low-density a-InGaZnO4 (ρ = 4.75 g/cm³), O vacancy (charge +1; the missing O was bonded to 1 In and 2 Zn; nearest metals In at 1.9 Å, Zn at 2.4 Å, Zn at 2.7 Å, Ga at 3.2 Å and Ga at 3.4 Å) | LAK on r2SCAN geometries (remark: not checked against measurements; a learned potential made the glass; this form is never the stable one in HSE06) | rms width of the whole ESR spectrum from In, Ga and H hyperfine coupling: 467.6 mT | RMS field spread σB of the whole In, Ga and H EPR hyperfine pattern about its center of gravity (largest single-nucleus contribution excluded): 23.9 mT | participation ratio (PR) of the spin density as a fraction of a roughly 170-atom cell: 0.030